Zr<sub>5</sub>CuP<sub>3</sub> (No. 38) | r2SCAN | calculated electronic band gap 0.0 eV